compound, case, theory, remark, result
α-AlF3(01-12) (CN = 5 site), "reaction Al(acnac)* + F* + Hacnac(g) → Al(acnac)2* + HF(g) (acnac = 4-iminopent-2-en-2-olate) at a top Al atom (originally bonded to 5 F), in-plane supercell area: 1.92 nm2", ωB97M-V//r2SCAN+rVV10, not checked against measurements; a state may be metastable, reaction energy of the ligand uptake step 0.28 eV
"atomic N adsorbed on fluorinated hexagonal La2O3(0001), with 15.0 F per nm²", coverage 0.83 per nm², r2SCAN+rVV10, "one of several forms of this termination; the surface is metastable, as it has a lower form; a bond of the surface opens", shortest bond from adsorbate N to surface La 2.50 angstrom; shortest bond from adsorbate N to surface O 1.33 angstrom
C_Se + V_Se pair on opposite faces of a free-standing 2H-MoSe2 monolayer, -, r2SCAN+rVV10, not checked against measurements, Eb (positive = bound) for neutral pair from neutral constituents 1.34 eV
"reactant complex (RC) for Ti(CH3)Cl3 + CH3CH(CH3)OH → Ti(CH3CH(CH3)O)(CH3)Cl2 + HCl (protolysis, gas phase)", spin singlet, ωB97X-D3(BJ), -, d(Ti–Cl) for the bond broken by the reaction 2.26 angstrom; Mayer bond index of the Ti-Cl bond that the reaction cleaves 0.97; d(H–O) for the bond broken by the reaction 0.97 angstrom; Mayer bond index of the H-O bond that the reaction cleaves 0.93; Ti–O distance (bond formed in the reaction) 2.18 angstrom; MBO(Ti–O) for the bond formed during the reaction 0.30
diamond (carbon), "substitutional manganese atom, charge 0, spin 1/2, about D2d symmetry, nucleus: C with 4 C at 1.54 to 1.55 Å, 2.96 Å from the atom with the most spin, mean of 4 alike", DD-PBE0 on HSE06 geometries, -, carbon-13 contact hyperfine coupling -0.87 MHz; dipolar ¹³C hyperfine coupling constant T (A∥ = a_iso + 2T) 0.88 MHz; Voronoi atomic spin population ρ -0.001 electrons
amorphous In-Ga-Zn oxide (In:Ga:Zn = 3:1:1), "In atom (bonded to 6 O; 3.58 Å from the defect) at interstitial H (charge +1; as a hydroxyl; nearest metals Zn at 2.3 Å, Zn at 2.5 Å, In at 2.6 Å, In at 2.8 Å and In at 2.8 Å)", r²SCAN, "such values missed their lab check, which had only other elements; a learned potential made the glass; includes a lasting rearrangement of the glass", ¹¹⁵In quadrupole coupling C_Q (eQV_zz/h) -156 MHz; quadrupolar asymmetry parameter ηQ 0.74
antiparallel bilayer of GaSe-type AlSe on HfSe2 sliding from AbC AccA to AbC BaaB stacking, "stacking sequence read from the bottom up, capital letters denote anions, lattice-matched by strain", rev-vdW-DF2, not checked against measurements; sensitive to the choice of valence shells, interlayer binding energy (in AbC AccA stacking) 17.99 meV/Å²; energy barrier to sliding out of AbC AccA stacking 21.13 meV per unit cell; sliding barrier per area out of AbC AccA stacking 1.740 meV/Å^2; interlayer sliding barrier for sliding away from AbC BaaB stacking 7.19 meV per unit cell; peak interlayer shear stress out of AbC AccA stacking 348 MPa
"indium gallium oxide (amorphous, 1 In per 5 Ga)", "O atom (bonded to 1 In and 2 Ga; 3.95 Å from the defect) at an O vacancy (charge +2; the missing O was bonded to 1 In and 2 Ga; nearest metals Ga at 2.4 Å, Ga at 2.6 Å, In at 2.6 Å, In at 3.0 Å and Ga at 3.1 Å)", r²SCAN, such values missed their lab check; a learned potential made the glass; includes a lasting rearrangement of the glass, oxygen-17 quadrupolar coupling C_Q 1.80 MHz; quadrupolar asymmetry parameter ηQ 0.71